Computed values

Task: estimate the DFT-r2SCAN result for hexagonal Ta-Ni-Ga compound Ta2NiGa3 [No. 194].
Answer: minimum Ni–Ga interatomic distance 2.45 Å and dNN(Ta–Ta) 2.86 Å